Computed values

Mg2STe (space group P1) by HSE06 -> density 3.127 g/cm³, mean distance to the nearest neighbour 2.539 Å, lattice constant a 7.369 Å, lattice constant b 7.387 Å, lattice constant c 8.591 Å
Co4Cu3Ni (space group Immm) by r2SCAN -> density 9.082 g/cm³, mean distance to the nearest neighbour 2.444 Å, lattice constant a 3.576 Å, lattice constant b 3.636 Å, lattice constant c 13.64 Å, mean distance from the Cu site to its 12 nearest neighbours 2.509 Å
SrRuO3 (space group P63/mmc) by r2SCAN -> density 6.337 g/cm³, mean distance to the nearest neighbour 2.121 Å, lattice constant a 5.586 Å, lattice constant c 13.77 Å, mean distance from the Sr site to its 12 nearest neighbours 2.804 Å [measured: SrRuO3 (orthorhombic, Pnma): density = 6.484 g/cm³]
CdZn2Se3 (space group P3m1) by PBEsol -> density 5.467 g/cm³, mean distance to the nearest neighbour 2.481 Å, lattice constant a 4.082 Å, lattice constant c 20.21 Å, mean distance from the Se site to its 4 nearest neighbours 2.511 Å
In5AlP6 (space group Pm) by HSE06 -> density 4.408 g/cm³, mean distance to the nearest neighbour 2.487 Å, lattice constant a 7.134 Å, lattice constant b 4.118 Å, lattice constant c 10.09 Å, β of the conventional cell 90.03 °
SrCaO2 (space group P-3m1) by HSE06 -> density 4.335 g/cm³, mean distance to the nearest neighbour 2.481 Å, lattice constant a 3.427 Å, lattice constant c 24.05 Å
GdCuF6 (space group R-3m) by PBEsol -> density 6.244 g/cm³, mean distance to the nearest neighbour 1.956 Å, lattice constant a 6.817 Å, lattice constant c 6.637 Å, mean distance from the Gd site to its 12 nearest neighbours 2.527 Å
Mn2PdNi6 (space group C2/m) by r2SCAN -> density 8.895 g/cm³, mean distance to the nearest neighbour 2.470 Å, lattice constant a 8.023 Å, lattice constant b 3.645 Å, lattice constant c 7.630 Å, β of the conventional cell 108.0 °
ZrV3N4 (space group Cmmm) by PBEsol -> density 6.670 g/cm³, mean distance to the nearest neighbour 2.070 Å, lattice constant a 5.932 Å, lattice constant b 8.428 Å, lattice constant c 2.989 Å, mean distance from the V site to its 6 nearest neighbours 2.083 Å
Ge3S5Te (space group P3m1) by r2SCAN+rVV10 -> density 4.461 g/cm³, mean distance to the nearest neighbour 2.472 Å, lattice constant a 3.431 Å, lattice constant c 18.46 Å, mean distance from the Ge site to its first shell of neighbours 2.408 Å
Ag2CuTiSe4 (space group I-4) by r2SCAN -> density 5.475 g/cm³, mean distance to the nearest neighbour 2.459 Å, lattice constant a 5.864 Å, lattice constant c 11.35 Å, mean distance from the Ti site to its 4 nearest neighbours 2.402 Å
Ta3Nb5N8 (space group P-6m2), P-6m2 site ordering, fraction of unlike pairs = 6% by r2SCAN -> density 10.71 g/cm³, mean distance to the nearest neighbour 2.227 Å, lattice constant a 2.948 Å, lattice constant c 23.05 Å